Calculated properties

formula & symmetry & case & functional & remark & result \\
\hline
Ba$_{2}$MnS$_{3}$ & Pnma & Al-for-Mn substitution ($\mathrm{Al_{Mn}}$), Al doping level: 25% & PBEsol+SOC & not the ground state; doubtful: the moment doesn't fit the electron count, so bands are partly filled on this k-mesh & net spin moment of the cell 14.38 μB; largest spin moment on one atom 4.089 μB; largest orbital moment on one atom, in size 0.016 μB \\
CsNaMgO$_{2}$ (001) surface & C2/c & thickness t = 9.7 Å & DFT-HSE06 & - & electron affinity 1.19 eV \\